CH(O)CHCH₂CH₂CHCH ring adsorbed on Rh(211)
functional: optB88-vdW//rev-vdW-DF2
remark: the same calculation in rev-vdW-DF2 missed its lab check
formation energy (against H2O(g), CH4(g) and H2(g)): 5.06 eV

amorphous In-Ga-Zn-O (In:Ga:Zn = 2:1:3), Zn atom (bonded to 3 O; 3.24 Å from the defect) at interstitial H (charge +1; as a hydroxyl; nearest metals Ga at 2.4 Å, In at 2.6 Å, In at 2.7 Å, In at 2.8 Å and In at 3.1 Å)
functional: DFT-r2SCAN
remark: such values missed their lab check; a learned potential made the glass
quadrupole coupling C_Q of ⁶⁷Zn: 54.5 MHz
field-gradient asymmetry η: 0.24

amorphous In-Ga oxide (In:Ga = 2:1), O atom (bonded to 1 In and 2 Ga; 2.54 Å from the defect) at interstitial H (charge -1; as H on metal; nearest metals In at 1.9 Å, Ga at 2.4 Å, In at 2.6 Å, Ga at 2.9 Å and In at 3.0 Å)
functional: DFT-r2SCAN
remark: such values missed their lab check; a learned potential made the glass; usually not the lowest form at this charge
quadrupole coupling C_Q of ¹⁷O: 5.64 MHz
field-gradient asymmetry η: 0.38

the gas-phase reaction MgCp2 → MgCp + Cp
functional: ωB97M-V//PBE0-D3(BJ)
remark: not checked against measurements
bond dissociation enthalpy at 298 K: 348.6 kJ/mol
Gibbs energy of reaction at 298 K and 1 bar: 292 kJ/mol
Gibbs energy of reaction at 500 K and 1 bar: 252 kJ/mol
Gibbs energy of reaction at 700 K and 1 bar: 213 kJ/mol

MoSi₂(10-11) surface reaction SiF₃I* → SiF₂I* + F* (hexagonal crystal structure, Si-terminated slab)
functional: harmonic transition-state theory on r2SCAN+rVV10//rev-vdW-DF2
remark: the same calculation in rev-vdW-DF2 missed its lab check on barriers; a lower path, on which other bonds change too, may exist; further bonds break past the saddle
log10 of the forward rate constant in s⁻¹ (200 °C): 0.2
log10 of the forward rate constant in s⁻¹ (300 °C): 2.2
log10 of the forward rate constant in s⁻¹ (400 °C): 3.7
log10 of the backward rate constant in s⁻¹ (300 °C, per site at unit coverages): -3.5
log10 of the reaction probability per collision from the gas (300 °C): -11.0

non-crystalline SiO₂ with 4.1 surface OH groups per square nanometer, reaction Ru(tmm)(CO)3 → Ru(tmm)(CO)2* + CO (Ru(tmm)(CO)3 = tricarbonyl(trimethylenemethane)ruthenium) at a full inhibitor layer of benzotriazole (bound by benzotriazole + OH* → C6H4N3* + H2O; 2.1 per nm²), less one molecule per cell,, in-plane cell area 1.45 nm², pressure of the gas 10 Pa
functional: transition-state theory on ωB97M-V//r2SCAN+rVV10
remark: not checked against measurements; a lower path may exist; from a constrained structure, not a true saddle; one patch of a glass that a learned potential made; the reference layer relaxed to a lower form; the slab has a lower form; with estimated vibrations
log10 of the rate constant of the reaction from the adsorbed state in s⁻¹ (250 °C): -7.3

hydroxylated m-HfO₂(-111) (2.3 terminal OH and 2.3 μ-OH per nm²), band of the O-H stretch of hydrogen-bonded OH bonded to two Hf (2 modes per cell) at the reacting site before the step O-H* + HfCl4 → O-HfCl3* + HCl, 1.3 nm² surface cell
functional: DFT-PBEsol
remark: such values missed their lab check in r2SCAN+rVV10
harmonic wavenumber (intensity-weighted mean): 2686 cm-1

amorphous In-Ga-Zn-O (In:Ga:Zn = 1:2:1), O atom (bonded to 2 In and 1 Ga at 1.94 to 2.14 Å), undefected host, quenched structure no. 3
functional: r2SCAN with semicore states
remark: such values missed their lab check; a learned potential made the glass
quadrupole coupling C_Q of ¹⁷O: 3.00 MHz

C_Si defect 3.3 Å beneath the Ni/Si-terminated (010) surface of NiSi, axis convention b < a < c
functional: BEEF-vdW on rescaled rev-vdW-DF2 geometries
remark: the same calculation in rev-vdW-DF2 missed its lab check on pure metals
substitution energy (C taken from gaseous CH4 minus 2 H2, Si returned to solid Si): 4.28 eV
segregation energy (from the like site 5.0 Å deep, negative if this site is favored): 0.02 eV

zinc-blende GeSi, P replacing Ge adjacent to a H interstitial defect, an ordered alloy, charge 0, atom: Si with 1 H at 1.53 Å, 3 Ge at 2.37 Å and 1 P at 3.05 Å, 1.5 Å from the defect
functional: r2SCAN ΔSCF
remark: such values missed their lab check; one k-point can split like atoms by about 0.3 eV; the frozen core may make Si's shifts 10 to 20% too large
initial-state part of the Si 2p shift (relative to the perfect crystal): -0.30 eV
final-state (screening) part of the Si 2p shift (relative to the perfect crystal): 0.09 eV

the gas-phase protolysis AlH(CH3)2 + HCOOH → Al(HCOO)(CH3)2 + H2
functional: r2SCAN-D4//ωB97X-D3(BJ)
reaction enthalpy at 298 K: -208.7 kJ/mol

[MoO₃(C₂H₄NO₂)]⁻ anion in water, distorted trigonal bipyramidal, singlet, ligand bound by 1 O on N and 1 carbonyl O, protonated at amide N; ligand, in any protonation state: acetohydroxamate
functional: ωB97M-V/SMD//B3LYP-D4 with no outer waters
HOMO energy: -9.217 eV
LUMO energy (may be a diffuse state): 0.858 eV
continuum solvation energy: -340.7 kJ/mol
dipole moment (about the center of mass): 15.19 D

gaseous ZrCl(NH2)3, name: triamidochlorozirconium
functional: CCSD(T)//ωB97X-D3(BJ)
remark: not checked against measurements; the ion is at best metastable; a dipole-bound anion wouldn't show in this basis
adiabatic electron affinity: -0.06 eV

Mg-Si co-doped wurtzite GaN with 8.33% Mg and 8.33% Si on the cation sites, (0001) epitaxial film, -2% biaxial strain, alloy modeled by one Ga₄₀Mg₄Si₄N₄₈ SQS
functional: DFT (LDA)
remark: not checked against measurements
static permittivity perpendicular to c (at fixed strain): 9.27
static permittivity along c (at fixed strain): 10.56

third transition state in the aqueous cleavage of the Si-O bond of Si(OH)2F-OSiH3 (a cluster model of SiO2) by acid hydrolysis with H3O⁺, 6 further explicit waters, etchant at 1 mol/L, associative path; at this point: 2 H transfers
functional: B3LYP-D4/C-PCM
Si-O distance (bond to the leaving group): 1.852 Å
magnitude of the imaginary frequency: 602 cm-1

gas-phase reaction MoCl2(OiPr)3 → MoCl(OiPr)3 + Cl
functional: a collision-limit estimate on PBE0-D3(BJ)
remark: not checked against measurements
log10 of an upper bound on the high-pressure rate constant in s⁻¹ (200 °C): -15.2
log10 of an upper bound on the high-pressure rate constant in s⁻¹ (300 °C): -9.6
log10 of an upper bound on the high-pressure rate constant in s⁻¹ (400 °C): -5.7